* Ga3InO6 (Cm, No. 8): DFT-PBEsol unit cell dimension b 3.174 angstrom, density 5.992 g/cm³, average nearest-neighbour interatomic distance 1.880 angstrom, lattice angle β of the conventional cell 108.6 °